crystal; case; theory; result
gaseous AsPhCl2⁻; doublet, anion of: dichloro(phenyl)arsine; ωB97X-D3(BJ); "Hirshfeld atomic charge of As 0.14 e; Hirshfeld charge on the phenyl ligand -0.28 e; Hirshfeld charge q(Cl) per atom -0.43 e; Hirshfeld spin density on As 0.78; Hirshfeld spin population on the phenyl ligand 0.11; Hirshfeld spin population ρ_spin of each Cl 0.05"
gaseous AsH2Cl⁻; doublet, anion of: chloroarsine; ωB97X-D3(BJ); "Hirshfeld atomic charge of As -0.21 e; Hirshfeld charge q(H) per atom -0.06 e; Hirshfeld atomic charge of Cl -0.68 e; Hirshfeld spin density on As 0.76; Hirshfeld spin population ρ_spin of each H 0.02; Hirshfeld spin density on Cl 0.20"
gaseous AsOCl3⁺; doublet, cation of: trichlorooxoarsenic; ωB97X-D3(BJ); "Hirshfeld atomic charge of As 0.60 e; Hirshfeld atomic charge of O -0.03 e; lowest Cl Hirshfeld atomic charge 0.14 e; most positive chlorine Hirshfeld atomic charge 0.15 e; Hirshfeld spin density on As 0.04; Hirshfeld spin density on O 0.91"
gaseous AsH2Ph; name: phenylarsine; ωB97X-D3(BJ); "Hirshfeld atomic charge of As 0.11 e; Hirshfeld atomic charge of each terminal H bound to the As centre -0.02 e; Hirshfeld charge on the phenyl ligand -0.06 e"